Computed values

reactant complex of the gas-phase ligand exchange NbH3Cp2 + AlCl3 → NbH3CpCl + AlCpCl2, singlet spin state
functional: PBE0-D3(BJ)//ωB97X-D3(BJ)
remark: not checked against measurements
H(298 K) − ΣH(free reactants, 298 K): -136.3 kJ mol⁻¹

orthorhombic Sb<sub>2</sub>S<sub>3</sub>, interstitial tungsten atom
functional: r2SCAN+rVV10 with HSE06 band edges
remark: a lower state may be missing; spin-orbit coupling matters here, and is left out; less sure for a partly filled d or f shell; an unsure finite-size correction
(+6/+5) level relative to the valence band maximum: 0.77 eV
(+6/+5) level's depth below the conduction band minimum: 1.06 eV

near-interface As_Ga in the Al<sub>2</sub>O<sub>3</sub>/As-terminated In<sub>0.5</sub>Ga<sub>0.5</sub>As(001) system, top interface Al<sub>2</sub>O<sub>3</sub>/In<sub>0.5</sub>Ga<sub>0.5</sub>As(001) with As termination, no. 1, 2.3 Å on the In<sub>0.5</sub>Ga<sub>0.5</sub>As side
functional: TASK
remark: one site in one model; the same calculation in HSE06 missed its lab check
ε(+1/0) − E<sub>VBM</sub>, In<sub>0.5</sub>Ga<sub>0.5</sub>As: 0.14 eV

cubic Dy<sub>2</sub>O<sub>3</sub> (Ia-3, no. 206), sodium-for-dysprosium substitution, Wyckoff site 8a, coordination number 6 with O ligands, mean distance 2.28 Å, each chemical potential equal to the energy per atom of the pure element
functional: r2SCAN with HSE06 band edges
remark: the guest's 4f shell is frozen; not checked against measurements
defect formation energy at mid-gap: 6.41 eV
stable charge state q at midgap E<sub>F</sub>: -2 e